Task: estimate the detailed balance with unit sticking on rev-vdW-DF2 result for CHCOH on Al/Ru-terminated RuAl(110) (remark: this method missed its lab check on binding energies).
Answer: log10(k_des/s⁻¹) at 200 °C -17.6, log10(k_des/s⁻¹) at 300 °C -11.4 and log10(k_des/s⁻¹) at 400 °C -7.0

Q: What does detailed balance with unit sticking on optB88-vdW//rev-vdW-DF2 give for an HEtCp molecule adsorbed on the (100) surface of rhodium (EtCpH: 1-ethylcyclopentadiene) (remark: the same calculation in rev-vdW-DF2 missed its lab check on binding energies)?
A: The log10(k_des/s⁻¹) at 200 °C is -9.1, the log10(k_des/s⁻¹) at 300 °C is -4.2 and the log10(k_des/s⁻¹) at 400 °C is -0.9.

Q: What does detailed balance with unit sticking on r²SCAN+rVV10//rev-vdW-DF2 give for cyclo[CH(SiI3)CHCHCHCH]* on Si-terminated Mo5Si3(110) (remark: the same calculation in rev-vdW-DF2 missed its lab check on binding energies; some starts fell apart, so it may be short-lived)?
A: The log10(k_des/s⁻¹) at 200 °C is -0.7, the log10(k_des/s⁻¹) at 300 °C is 2.9 and the log10(k_des/s⁻¹) at 400 °C is 5.5.

Q: What does detailed balance with unit sticking on r²SCAN+rVV10//rev-vdW-DF2 give for Ti(N(CH3)2)2Cl2 adsorbed on Si/Ti-terminated C54-TiSi2(131) (axes a < b < c) (remark: the same calculation in rev-vdW-DF2 missed its lab check on binding energies)?
A: The log10(k_des/s⁻¹) at 200 °C is -15.6, the log10(k_des/s⁻¹) at 300 °C is -9.2 and the log10(k_des/s⁻¹) at 400 °C is -4.7.

Task: estimate the detailed balance with unit sticking on optB88-vdW//rev-vdW-DF2 result for Al(CH2CHCH2)I2(ads) on Ni2Al3(10-11) with Al termination (remark: the same calculation in rev-vdW-DF2 missed its lab check on binding energies).
Answer: log10(k_des/s⁻¹) at 200 °C -16.1, log10(k_des/s⁻¹) at 300 °C -9.9 and log10(k_des/s⁻¹) at 400 °C -5.5

Q: What does detailed balance with unit sticking on optB88-vdW//rev-vdW-DF2 give for Al(CH3CH(CH2)CH3)3 adsorbed on Al/Cu-terminated η2-CuAl(001) (axes b < c < a) (remark: the same calculation in rev-vdW-DF2 missed its lab check on binding energies; a pose with a barely broken bond is lower; some starts fell apart, so it may be short-lived)?
A: The log10(k_des/s⁻¹) at 200 °C is 1.2, the log10(k_des/s⁻¹) at 300 °C is 4.3 and the log10(k_des/s⁻¹) at 400 °C is 6.4.

Q: What does detailed balance with unit sticking on RPBE//rev-vdW-DF2 give for CH3I adsorbed on the ScSi (010) face terminated by scandium and silicon (c axis shortest, b axis longest) (remark: the same calculation in rev-vdW-DF2 missed its lab check on binding energies)?
A: The log10(k_des/s⁻¹) at 200 °C is 11.5, the log10(k_des/s⁻¹) at 300 °C is 12.0 and the log10(k_des/s⁻¹) at 400 °C is 12.4.

Task: estimate the detailed balance with unit sticking on r²SCAN+rVV10//rev-vdW-DF2 result for AlClI2 on θ-CuAl2(101), Al/Cu termination (remark: the same calculation in rev-vdW-DF2 missed its lab check on binding energies; some starts fell apart, so it may be short-lived).
Answer: log10(k_des/s⁻¹) at 200 °C -4.7, log10(k_des/s⁻¹) at 300 °C -1.0 and log10(k_des/s⁻¹) at 400 °C 1.6

Q: What does detailed balance with unit sticking on rev-vdW-DF2 give for SiCl3I adsorbed on Co/Si-terminated CoSi2(110) (remark: this method missed its lab check on binding energies)?
A: The log10(k_des/s⁻¹) at 200 °C is 9.8, the log10(k_des/s⁻¹) at 300 °C is 10.9 and the log10(k_des/s⁻¹) at 400 °C is 11.7.

Q: What does detailed balance with unit sticking on r²SCAN+rVV10//rev-vdW-DF2 give for Sc(Me-amd)3 adsorbed on Al/Sc-terminated Al3Sc(111) (Me-amd: N,N'-dimethylacetamidinate) (remark: the same calculation in rev-vdW-DF2 missed its lab check on binding energies)?
A: The log10(k_des/s⁻¹) at 200 °C is -5.7, the log10(k_des/s⁻¹) at 300 °C is -0.8 and the log10(k_des/s⁻¹) at 400 °C is 2.6.

Task: estimate the detailed balance with unit sticking on RPBE//rev-vdW-DF2 result for Al(C2H5)I2 on Al-terminated D0₂₃-ZrAl3(110) (remark: the same calculation in rev-vdW-DF2 missed its lab check on binding energies; some starts fell apart, so it may be short-lived).
Answer: log10(k_des/s⁻¹) at 200 °C 6.8, log10(k_des/s⁻¹) at 300 °C 8.7 and log10(k_des/s⁻¹) at 400 °C 10.0

Q: What does detailed balance with unit sticking on rev-vdW-DF2 give for Mo(C6H6)2 adsorbed on Mo/Si-terminated tetragonal MoSi2(110) (remark: this method missed its lab check on binding energies)?
A: The log10(k_des/s⁻¹) at 200 °C is 7.2, the log10(k_des/s⁻¹) at 300 °C is 8.7 and the log10(k_des/s⁻¹) at 400 °C is 9.7.